Computed values

Within derived from HSE06 and from an estimate of the branch point (r2SCAN), Ca3Al2As4 [C2/c] is found to have an E$_{BP}$ − E$_{VBM}$ (shifted) of 0.444 eV.
NiSi$_2$ [Fm-3m] was studied in r2SCAN, where its mass density equals 4.89 g/cm^3, its E$_{hull}$ (compound itself excluded from the hull) equals -30 meV/atom, its energy of cohesion equals 5.01 eV per atom and its DOS at E$_F$ equals 0.27 per eV per atom. In the lab, it shows a density of 4.84 g/cm³ (C1 (CaF2 type)).
P63mc AlN(11-20) on C2/c Ta2O5(100) was studied in r2SCAN+rVV10, where its work per unit area to separate the interface into two free surfaces equals 2.73 J/m², its shortest distance across the interface equals 1.81 Å and its interface dipole equals -1.31 eV.
Within r2SCAN+rVV10, C2/m CuAl(11-2) on Pm-3m TiTc(110) is found to have a work per unit area to separate the interface into two free surfaces of 3.97 J/m², a shortest distance across the interface of 2.42 Å and a contact potential difference (CPD) of -0.245 eV.